{"compound": "amorphous oxide of In and Zn in the atomic ratio 2:1", "system": "24 Zn atoms, no defects, quench #3", "method": "r²SCAN", "remark": "not checked against measurements; a learned potential made the glass", "mean initial-state Zn 1s binding-energy shift (of the 19 bonded to 4 O, relative to the mean of all) [eV]": 0.02, "mean initial-state Zn 1s binding-energy shift (of the 4 bonded to 5 O, relative to the mean of all) [eV]": -0.27}
{"compound": "amorphous oxide of Ga and Zn in the atomic ratio 1:5", "system": "60 Zn atoms, no defects, quench #3", "method": "r²SCAN", "remark": "not checked against measurements; a learned potential made the glass", "mean initial-state Zn 1s binding-energy shift (of the 47 bonded to 4 O, relative to the mean of all) [eV]": -0.02, "mean initial-state Zn 1s binding-energy shift (of the 11 bonded to 5 O, relative to the mean of all) [eV]": -0.09}